Computed values

| Formula | System | Theory | Remark | ΔEf at EF = EF(electrode), w.r.t. Si and hcp-Ti [eV] |
|---|---|---|---|---|
| Si on Ti's site in a stack of monoclinic HfO2(010) between TiN(001) electrodes with 7.5 more O per nm² | in the electrode's outer plane at interface 1, at a site bonded to 5 N + 1 O, 9.4×10¹³ per cm² | LAK | one site in one model; not checked against measurements | 2.96 |